Task: estimate the GGA-PBEsol result for Pd6 supported on trimethylsilylated α-cristobalite SiO<sub>2</sub>(101) with OSiMe3 and OH surface densities of 2.4 and 2.4 nm⁻², respectively (most stable structure located, not reacted with the substrate) (remark: the same calculation in r2SCAN+rVV10 missed its lab check; may include a change of the surface itself; an atom lies within the surface).
Answer: E/atom above the bulk metal 1.85 eV and cohesive energy per atom of the adsorbed cluster, including its bonding to the surface, vs. free atoms (positive = bound) 2.60 eV

Q: What does GGA-PBEsol give for Ir_4 cluster on the clean m-ZrO<sub>2</sub>(-111) surface (most stable structure located, not reacted with the substrate) (remark: the same calculation in r2SCAN+rVV10 missed its lab check)?
A: The E/atom above the bulk metal is 2.67 eV and the cohesive energy per atom of the adsorbed cluster, including its bonding to the surface, vs. free atoms (positive = bound) is 5.70 eV.

Task: estimate the rev-vdW-DF2 result for 4-atom Pd cluster on the clean buckled-dimer Si(100)-p(2×2) surface (most stable structure located, not reacted with the substrate) (remark: the same calculation in r2SCAN+rVV10 missed its lab check; rests on an intact structure that is metastable against reacting with the surface; the flat form isn't level).
Answer: E/atom above the bulk metal -0.07 eV, cohesive energy per atom of the adsorbed cluster, including its bonding to the surface, vs. free atoms (positive = bound) 4.09 eV and energy cost of dividing into two surface-bound clusters with 2 and 2 atoms 0.65 eV

Q: What does RPBE give for a 2-atom Pd cluster on the bare RuAl(110) surface (most stable structure located, not reacted with the substrate) (remark: the same calculation in r2SCAN+rVV10 missed its lab check; this method wrongly makes the bulk metal magnetic)?
A: The E/atom above the bulk metal is -0.17 eV.

Task: estimate the r²SCAN+rVV10 result for a 3-atom Ru cluster on TiN(111) capped by 1 ML NH occupying the N sites of the following layer (most stable structure located, not reacted with the substrate) (remark: this method missed its lab check; a much lower form counts as reacted only by a slightly stretched bond; rests on an intact structure that is metastable against reacting with the surface; an idealized termination).
Answer: E/atom above the bulk metal 3.49 eV and cohesive energy per atom of the adsorbed cluster, including its bonding to the surface, vs. free atoms (positive = bound) 3.18 eV

Task: estimate the GGA-PBEsol result for a 3-atom Pd cluster on the bare InP(110) surface (minimum-energy geometry found, adsorbate–surface reaction allowed) (remark: the same calculation in r2SCAN+rVV10 missed its lab check; it reacts with the surface, and a lower structure may well be missing).
Answer: E/atom above the bulk metal 0.03 eV and cohesive energy per atom of the adsorbed cluster, including its bonding to the surface, vs. free atoms (positive = bound) 4.41 eV

Q: What does rev-vdW-DF2 give for a 6-atom zinc cluster supported on bare β-Si<sub>3</sub>N<sub>4</sub>(0001) (most stable structure located, not reacted with the substrate) (remark: the same calculation in r2SCAN+rVV10 missed its lab check; the surface is metastable, as it has a lower form; the flat form isn't level)?
A: The E/atom above the bulk metal is -0.41 eV, the cohesive energy per atom of the adsorbed cluster, including its bonding to the surface, vs. free atoms (positive = bound) is 1.51 eV, the energy cost of dividing into two surface-bound clusters with 4 and 2 atoms is 0.54 eV and the energy cost of dividing into two surface-bound clusters with 3 and 3 atoms is -1.57 eV.

Q: What does r²SCAN+rVV10 give for a supported Pd_2 cluster on θ-TaN(0001) terminated by a complete NH layer at the next N positions (most stable structure located, not reacted with the substrate) (remark: this method missed its lab check; rests on an intact structure that is metastable against reacting with the surface; the program warned about an electronic state; the slab's magnetism may be an artefact; this method wrongly makes the bulk metal magnetic; the flat form may be barely stable, or a saddle; an idealized termination; the flat form isn't level)?
A: The E/atom above the bulk metal is 2.77 eV.

Task: estimate the r²SCAN+rVV10 result for a 2-atom Pd cluster on the bare NiAl(110) surface (most stable structure located, not reacted with the substrate) (remark: this method missed its lab check; this method wrongly makes the bulk metal magnetic).
Answer: E/atom above the bulk metal 0.17 eV

Q: What does r²SCAN+rVV10 give for Co_5 cluster on the clean m-WO<sub>3</sub>(001) surface (most stable structure located, not reacted with the substrate) (remark: this method missed its lab check; the reference is hcp Co, though this method puts fcc lower)?
A: The E/atom above the bulk metal is 1.27 eV.

Q: What does GGA-PBEsol give for a 3-atom Nb cluster on the bare GaN(10-10) surface (most stable structure located, not reacted with the substrate) (remark: the same calculation in r2SCAN+rVV10 missed its lab check; the flat form isn't level)?
A: The E/atom above the bulk metal is 1.82 eV.

Task: estimate the r²SCAN+rVV10 result for Pd ad-cluster of 5 atoms on Al(111) (most stable structure located, not reacted with the substrate) (remark: this method missed its lab check; a larger cell may hold a lower, longer shape; rests on an intact structure that is metastable against reacting with the surface; this method wrongly makes the bulk metal magnetic).
Answer: E/atom above the bulk metal -0.37 eV